MnRu4AlB2 (P-6m2); r²SCAN; maximum local magnetic moment: 3.69 Bohr magnetons; saturation magnetization: 0.00 T; absolute DOS spin polarization at E<sub>F</sub>: 0.00 %; energy by which FM order is favored over the best competing order: -144 meV per magnetic atom